DFT results

Crystal, System, Theory, "d_min(C_ads···Cl_surf), nonbonded [angstrom]"
"phenol adsorbed on Si(100)-(2×1), with one Cl on each dimer atom", "molecular adsorption, coverage 0.85 nm⁻²", r2SCAN+rVV10, 3.41